Within r2SCAN + spin-orbit coupling, holes in Nb2Ru3Si2 in R3m (remark: The undoped crystal's own electrons and holes change the coefficient by 10 μV/K or more up to 10¹⁸ per cm³ at 300 K, up to 10²⁰ at 600 K and up to 10²⁰ at 900 K, and the second set's often at heavier doping and lower temperature too. Those values, of which some even have their sign reversed, hang on the gap, and on giving electrons and holes the same relaxation time. HSE06 gives these bands a gap of 0.65 eV) is found to have a Seebeck coefficient at 300 K and a carrier concentration of 1e+18 cm⁻³ of 328 μV K⁻¹, a Seebeck coefficient at 300 K and a carrier concentration of 1e+19 cm⁻³ of 326 μV K⁻¹, a Seebeck coefficient at 300 K and a carrier concentration of 1e+20 cm⁻³ of 162 μV K⁻¹ and a Seebeck coefficient at 300 K and a carrier concentration of 1e+21 cm⁻³ of 92 μV K⁻¹.

Within r2SCAN + spin-orbit coupling, conduction electrons in CaY2S4 in No. 62 is found to have a Seebeck coefficient at 300 K and a carrier concentration of 1e+18 cm⁻³ of -428 μV K⁻¹, a Seebeck coefficient at 300 K and a carrier concentration of 1e+19 cm⁻³ of -236 μV K⁻¹ and a Seebeck coefficient at 300 K and a carrier concentration of 1e+20 cm⁻³ of -81 μV K⁻¹.

Conduction electrons in CuScTe2 in No. 160 was studied in r2SCAN + spin-orbit coupling (remark: The undoped crystal's own electrons and holes change the coefficient by 10 μV/K or more up to 10²⁰ per cm³ at 300 K, up to 10²⁰ at 600 K and up to 10²¹ at 900 K, and the second set's often at heavier doping and lower temperature too. Those values hang on the overlap, and on giving electrons and holes the same relaxation time. r2SCAN can close a real gap. HSE06 gives these bands a gap of 0.40 eV), where its Seebeck coefficient at 300 K and a carrier concentration of 1e+18 cm⁻³ equals -22 μV K⁻¹, its Seebeck coefficient at 300 K and a carrier concentration of 1e+19 cm⁻³ equals -56 μV K⁻¹, its Seebeck coefficient at 300 K and a carrier concentration of 1e+20 cm⁻³ equals -157 μV K⁻¹ and its Seebeck coefficient at 300 K and a carrier concentration of 1e+21 cm⁻³ equals -60 μV K⁻¹.

P-type conduction in SrAg2GeSe2S2 in No. 5 was studied in HSE06 + spin-orbit coupling, where its Seebeck coefficient at 300 K and a carrier concentration of 1e+18 cm⁻³ equals 380 μV K⁻¹, its Seebeck coefficient at 300 K and a carrier concentration of 1e+19 cm⁻³ equals 192 μV K⁻¹ and its Seebeck coefficient at 300 K and a carrier concentration of 1e+20 cm⁻³ equals 59 μV K⁻¹.

Within HSE06 + spin-orbit coupling, electrons in rock-salt CsBr in Fm-3m is found to have a Seebeck coefficient at 300 K and a carrier concentration of 1e+18 cm⁻³ of -368 μV K⁻¹, a Seebeck coefficient at 300 K and a carrier concentration of 1e+19 cm⁻³ of -181 μV K⁻¹ and a Seebeck coefficient at 300 K and a carrier concentration of 1e+20 cm⁻³ of -53 μV K⁻¹.

Within HSE06 hybrid DFT, conduction electrons in PrRhGe3 in No. 107 is found to have a Seebeck coefficient at 300 K and a carrier concentration of 1e+18 cm⁻³ of 0 μV K⁻¹, a Seebeck coefficient at 300 K and a carrier concentration of 1e+19 cm⁻³ of 0 μV K⁻¹, a Seebeck coefficient at 300 K and a carrier concentration of 1e+20 cm⁻³ of 0 μV K⁻¹ and a Seebeck coefficient at 300 K and a carrier concentration of 1e+21 cm⁻³ of 0 μV K⁻¹.

Holes in HfSe2 in R-3m was studied in HSE06 + spin-orbit coupling, where its Seebeck coefficient at 300 K and a carrier concentration of 1e+18 cm⁻³ equals 394 μV K⁻¹, its Seebeck coefficient at 300 K and a carrier concentration of 1e+19 cm⁻³ equals 207 μV K⁻¹, its Seebeck coefficient at 300 K and a carrier concentration of 1e+20 cm⁻³ equals 84 μV K⁻¹ and its Seebeck coefficient at 300 K and a carrier concentration of 1e+21 cm⁻³ equals 26 μV K⁻¹.

Within r2SCAN + spin-orbit coupling, conduction electrons in Na2AgAs in No. 63 (remark: The undoped crystal's own electrons and holes change the coefficient by 10 μV/K or more up to 10¹⁸ per cm³ at 900 K, and the second set's often at heavier doping and lower temperature too. Those values hang on the gap, and on giving electrons and holes the same relaxation time. r2SCAN usually makes a gap too narrow. HSE06 gives these bands a gap of 1.22 eV) is found to have a Seebeck coefficient at 300 K and a carrier concentration of 1e+18 cm⁻³ of -442 μV K⁻¹, a Seebeck coefficient at 300 K and a carrier concentration of 1e+19 cm⁻³ of -249 μV K⁻¹, a Seebeck coefficient at 300 K and a carrier concentration of 1e+20 cm⁻³ of -97 μV K⁻¹ and a Seebeck coefficient at 300 K and a carrier concentration of 1e+21 cm⁻³ of -33 μV K⁻¹.